{"formula": "ZrSnS4", "sg": "P21", "case": "Sc_{Zr}, site fraction 1/4", "xc": "r²SCAN", "substitution energy [eV]": 0.76}
{"formula": "Ag4Zn", "sg": "C2/m", "case": "Pt substituting for Ag, 1 in 24", "xc": "r²SCAN", "N(E) within ~0.4 eV of EF [states/eV per atom]": 0.263}
{"formula": "Sc4HfN5", "sg": "Immm", "case": "(010) face, 6.7 Å slab", "xc": "GGA-PBEsol", "surface energy γ [J/m^2]": 1.52}
{"formula": "ZnAl", "sg": "P4/mmm", "case": "(110) face, 6.0 Å slab", "xc": "rev-vdW-DF2", "remark": "doubtful: it includes the strain energy of another functional's geometry", "surface energy γ [J/m^2]": 1.01}
{"formula": "V2WSi2", "sg": "P4/mbm", "case": "(100) surface, 16.1 Å film", "xc": "GGA-PBEsol", "surface energy γ [J/m^2]": 2.62}
{"formula": "V3Ru2Fe2", "sg": "R-3m", "xc": "r2SCAN+rVV10", "remark": "doubtful", "net magnetic moment μ [μB per atom]": 0.48}
{"formula": "Ti4Nb3Pd", "sg": "Pmmm", "case": "neutral v_{Nb} (site 2 of 2), 32-atom supercell", "xc": "r²SCAN", "average displacement of first-nearest-neighbor atoms away from the defect site [Å]": -0.139, "maximum change in position of a host atom [Å]": 0.257}
{"formula": "MgCdZn4O6", "sg": "C2/m", "xc": "r²SCAN", "V/N [Å3/atom]": 10.3}